At the r²SCAN level, Y3ZnGa2 (I4/mmm) (I4/mmm order with 67% unlike pairs) shows a formation energy per atom of -0.60 eV per atom.

According to PET-OMAD-S (machine-learned potential), Ti₆C (P-31m) has a formation energy per atom of -0.24 eV per atom.

At the GGA-PBEsol level, BaAl2Zr2O8 (P-3) shows a formation energy per atom of -3.15 eV per atom.

At the MS-B86bl level, NbSnS4 (P2/m) (remark: doubtful: it includes the strain energy of another functional's geometry) shows a formation energy per atom of -0.54 eV per atom.

At the r²SCAN+rVV10 level, Mo2Se3Te (R3m) shows a formation energy per atom of -0.62 eV per atom.

At the r²SCAN-L level, CsInMo₂O₈ (P-3m1) (remark: doubtful: it includes the strain energy of another functional's geometry) shows a formation energy per atom of -2.12 eV per atom.

At the GGA-PBEsol level, Ta5Al3 (I4/mcm) shows a formation energy per atom of -0.20 eV per atom.

At the HSE level, NbAs (Cmcm) shows a formation energy per atom of -0.79 eV per atom.

According to GGA-PBEsol, Rb2CaSnTe4 (I-42m) has a formation energy per atom of -0.88 eV per atom.

At the WC level, La₃PbN₂ (I4/mmm) (remark: doubtful: it includes the strain energy of another functional's geometry) shows a formation energy per atom of -1.24 eV per atom.

At the optB88-vdW level, beta-CrPO₄ (spins ferromagnetic) (remark: doubtful: it includes the strain energy of another functional's geometry) shows a formation energy per atom of -2.20 eV per atom.

According to SevenNet-l3i5 (machine-learned potential), HfSn₃S₆Se₂ (C2) has a formation energy per atom of -0.64 eV per atom.